Simulation summary

| Compound | Symmetry | System | Functional | Remark | Formation energy [eV] |
|---|---|---|---|---|---|
| GeNb3O6 | P63/mcm | neutral Ge vacancy, Ge-rich | DFT-r2SCAN | Another defect let the crystal relax to a form that is 14 meV per atom lower, so the crystal is unstable at 0 K, and these numbers are for the undistorted form | 0.29 |